Computed values

We ran hybrid DFT (HSE06) on the Al_Si–Sc_Si center in 4H-SiC in P63mc (4H polytype, charge -1, spin 1/2, on the hexagonal site of Si and the quasi-cubic site of Si, about Cs symmetry, nucleus: C with 3 Si at 1.85 Å and 1 Al at 1.95 Å, 3.08 Å from the atom with the most spin, mean of 2 alike) and found that its smallest-magnitude principal value of the ¹³C hyperfine tensor is 2.10 MHz, its principal ¹³C hyperfine coupling constant of intermediate magnitude is 2.29 MHz, its largest-magnitude principal value of the ¹³C hyperfine tensor is 10.7 MHz and its core-polarization contribution to the ¹³C isotropic hyperfine coupling constant is -2.77 MHz.
When the B_C–Ge_C center in C in Fd-3m (charge 0, spin 1/2, about C3v symmetry, nucleus: C with 3 C at 1.51 to 1.52 Å and 1 Ge at 1.78 Å, 2.97 Å from the atom with the most spin, mean of 3 alike) is calculated with hybrid DFT (HSE06), the smallest-magnitude principal value of the ¹³C hyperfine tensor is 0.58 MHz, the principal ¹³C hyperfine coupling constant of intermediate magnitude is 0.65 MHz, the largest-magnitude principal value of the ¹³C hyperfine tensor is 12.5 MHz and the core-polarization contribution to the ¹³C isotropic hyperfine coupling constant is -3.73 MHz.